Simulation summary

PdTi₂ZrSi₄ (space group #6), +3% uniaxial strain parallel to [010] / DFT-PBEsol / a 4.942 angstrom / cell length b 3.780 angstrom / c-axis lattice parameter 6.646 angstrom / crystallographic density D_x 5.428 g/cc / mean nearest-neighbour (NN) spacing 2.496 angstrom / minimum first-shell distance around Ti 2.515 angstrom